AgZn$_{2}$AlSe$_{4}$ [I-42m, no. 121]; SevenNet-l3i5 (machine-learned potential); G$_{VRH}$: 18.33 GPa; VRH Young's modulus: 49.37 GPa; elastic stiffness constant C$_{11}$: 68.80 GPa; elastic stiffness constant C$_{12}$: 45.29 GPa; elastic stiffness constant C$_{13}$: 46.49 GPa; elastic stiffness constant C$_{33}$: 69.64 GPa
BaScV$_{2}$O$_{8}$ [P-3m1, no. 164], neutral antisite scandium on the vanadium sublattice, 36-atom cell; HSE06 hybrid DFT; net μ$_{spin}$ per cell: 5 Bohr magnetons; largest on-site spin moment: 1.353 Bohr magnetons